α-quartz SiO2 [P3221], Ir on Si's site, charge -2, spin 1/2, about C1 symmetry, nucleus: O with 1 Si at 1.58 Å and 1 Ir at 1.98 Å, 1.98 Å from the atom with the most spin by PBEsol on HSE06 geometries → ¹⁷O A_iso -4.78 MHz, electron–nuclear dipolar coupling constant T for ¹⁷O (A∥ = A_iso + 2T) -17.2 MHz, ¹⁷O NQCC -4.12 MHz, local spin population from Voronoi analysis 0.107 electrons
zircon-type ZrSiO4, As_i center, most stable configuration on the diffusion path by PBEsol (remark: a rival form or path lies close; not checked against measurements) → algebraically smallest eigenvalue of Pij, the elastic dipole tensor, in the +3 charge state with EF at the valence-band edge (positive if the crystal expands) 13.2 eV, intermediate principal value of the elastic dipole tensor (positive = expansive) for charge state +3, Fermi level at the VBM 22.8 eV, largest elastic dipole eigenvalue at charge +3, Fermi energy at the valence-band maximum (positive if the lattice expands) 28.5 eV
gas-phase silylation reaction CrO2Cl2 + SiH2Cl2 → CrO2(SiHCl2)Cl + HCl by r2SCAN-D4//ωB97X-D3(BJ) (remark: not checked against measurements; a species has a lower, rearranged form) → ΔHr(T = 298 K) 69.9 kJ mol⁻¹
4H-SiC [P63mc, hexagonal], B_C–Al_Si, 4H polytype, charge -1, spin 1/2, on the hexagonal site of Si and the quasi-cubic site of C, about Cs symmetry, nucleus: C with 4 Si at 1.88 to 1.90 Å, 2.99 Å from the atom with the most spin by PBEsol on HSE06 geometries → carbon-13 contact hyperfine coupling 11.2 MHz, dipolar part of the ¹³C hyperfine interaction, (A∥ − A_iso)/2 4.13 MHz, local spin population from Voronoi analysis 0.040 electrons
amorphous In-Zn mixed oxide with a molar In-to-Zn ratio of 1:2, O atom (bonded to 1 In and 3 Zn; 2.61 Å from the defect) at interstitial H (charge +1; as a hydroxyl; nearest metals Zn at 2.4 Å, Zn at 2.5 Å, In at 2.7 Å, In at 2.7 Å and Zn at 3.0 Å) by r2SCAN (remark: not checked against measurements; a learned potential made the glass; without the cell's charged background, about 0.2 eV higher per unit of positive charge; with the core hole its sign may differ) → O 1s binding energy shift without final-state effects, relative to the O average in the defect-free film 0.15 eV, ΔEB(O 1s, initial state) with respect to the same site in the defect-free cell 0.05 eV
Co_1 on clean InP(110), adsorbate–surface reactions permitted by rev-vdW-DF2 (remark: the same calculation in r2SCAN+rVV10 missed its lab check; an atom lies within the surface; it reacts with the surface, and a lower structure may well be missing) → single-atom adsorption strength relative to the gas-phase atom (higher = more strongly bound) 4.06 eV
a-InGaZnO4, metal atom (of those within 4 Å) whose 1s level changes most at interstitial H (charge +1) by LAK ΔSCF on r2SCAN geometries (remark: not checked against measurements; a learned potential made the glass; some sites include a lasting rearrangement of the glass) → 1σ scatter in ΔEB(Ga 2p) over 26 sites where the atom is Ga 0.24 eV, 1σ scatter in ΔEB(In 3d) over 13 sites where the atom is In 0.33 eV
Si-N bond breaking in silicon nitride (modeled by the cluster Si(NHSiH3)F2-NHSiH3) by an aqueous F⁻/NH4⁺ etchant, extra explicit H2O: 3, etchant: 1 mol/L, preassociated, mechanism: associative by ωB97M-V/SMD//B3LYP-D4 (remark: this method missed its lab check; the change with temperature is unreliable; a lower path may exist; ωB97M-V's Si-N barriers are far below those from measured etch rates) → effective activation Gibbs energy at 80 °C (maximum rise above the lowest preceding minimum, reactants included) 52.2 kJ mol⁻¹, decadic logarithm of the Eyring–Polanyi rate per bond in s⁻¹ at 80 °C with the pre-formed etchant complex at 1 mol dm⁻³ 5.1
Cl_Cu substitutional defect at the Σ5(210)[001] STGB in fcc Cu, GB coverage: 1 Cl/(0.14 nm²), loading: tension along the GB normal, T: 0 K, lateral lattice: fixed, bicrystal: 30 sites, min. width: 3.6 Å, GB spacing: 12 Å by r2SCAN (remark: not checked against measurements; a rearranged structure's, as it gave way in part first, so it may depend much on the loading steps; usually a few % past an instability) → ideal tensile strength (maximum normal stress) 9.9 GPa
adsorbate-free Au(111) surface, ordered monolayer of the phosphonic acid C11H25O3P (R-PO(OH)2 → RPO3H* + ½ H2, R = undecyl), areal density 3.43 nm⁻², 1-molecule supercell by rev-vdW-DF2 (remark: without the herringbone reconstruction) → total number of gauche linkages in the tails 0 per cell, avg. no. of bonds to substrate 2 per molecule, mean O_ads–Au_surf bond length 2.28 Å
zinc-blende Si0.5Ge0.5 [F-43m, cubic], H_i–V_Si, ordered alloy, total magnetic moment 2 μB for q = -1 and 1 μB for q = -2 by HSE06 (remark: the spin is unsure; such values missed their lab check) → luminescence band width at 0 K for capture of a hole by the defect with charge -2 0.11 eV
gas-phase ion-pair formation e⁻ + MnCp(C2Me2)(CO) → Mn(C2Me2)(CO)⁺ + Cp⁻ + e⁻, C2Me2: 2-butyne by ωB97M-V//ωB97X-D3(BJ) (remark: not checked against measurements; a ground state's spin is unsure) → 0 K thermochemical threshold energy 7.15 eV
alpha-Al2O3, Cd_Al center, charge 0, spin 1/2, about C1 symmetry, nucleus: O with 3 Al at 1.81 to 1.93 Å and 1 Cd at 2.06 Å, 2.99 Å from the atom with the most spin by r2SCAN on HSE06 geometries (remark: in a test radical the isotropic part was over 25% off the all-electron value) → ¹⁷O A_iso -5.71 MHz, electron–nuclear dipolar coupling constant T for ¹⁷O (A∥ = A_iso + 2T) -9.81 MHz
m-ZrO2(-111) fluorinated to 18.0 F per nm², ligand transfer F* + AlCl(CH3)2 → Cl* + AlF(CH3)2, which hands Cl to a top Zr atom (originally bonded to 5 F and 3 O; already with 2 Cl in place of as many F), periodic surface cell, 1.33 nm² in area by r2SCAN+rVV10 (remark: the starting surface has a lower form; the surface is metastable, as it has a lower form) → Bader charge of the reacting F atom in the activated complex -0.84 e, Bader charge of the reacting Al atom in the activated complex 2.44 e, Bader charge of the reacting Cl atom in the activated complex -0.65 e
beta-Ga2O3 [C2/m], Ca on Ga's site next to Si on Ga's site, charge 0, on the Ga site with 6 O at 1.94 to 2.07 Å and the Ga site with 4 O at 1.84 to 1.87 Å by r2SCAN → Bader effective charge of an individual O atom at a distance of 0.9 Å from the defect center -1.51 e, Bader effective charge of an individual O atom at a distance of 2.2 Å from the defect center -1.48 e, Bader effective charge of an individual O atom at a distance of 2.4 Å from the defect center -1.32 e, Bader effective charge of an individual O atom at a distance of 2.5 Å from the defect center -1.32 e, Bader effective charge of an individual Ga atom at a distance of 2.7 Å from the defect center 1.92 e, Bader effective charge of an individual O atom at a distance of 2.8 Å from the defect center -1.50 e
W adatom on the Si-terminated (112) surface of C11b WSi2, most stable of the surface-atom displacements tried in the original surface cell by PBEsol (remark: not checked against measurements; its lowest form is W on Si's site plus Si adatom; may depend on the cell's size; this form of the face wouldn't be stable in equilibrium; may not be converged with the cell's size) → effective formation energy (stoichiometric bulk reference, 300 °C) 2.45 eV